Calculated properties

| Formula | Symmetry | Case | Method | Remark | Result |
|---|---|---|---|---|---|
| In2Ga2AlAs5 | I-4m2 | - | PET-OMat-S (machine-learned potential) | without LO-TO splitting | highest optical phonon frequency at Γ 347 cm-1 |
| MgCuO2 | Cmme | +3% uniaxial strain along [010] | mBEEF | - | near-Fermi-level density of states (DOS, window half-width ≈ 0.2 eV) 0.262 states/eV per atom |
| Hf₂ZrTi₃N₆ | C2/m | +0.8% uniaxial strain along [100] | PET-MAD-S 1.6 (machine-learned potential) | - | volume 10.7 Å³/atom |
| Lu2HfIr3Co3In3 | Imm2 | - | GGA-PBEsol | not the ground state | volume 16.3 Å³/atom |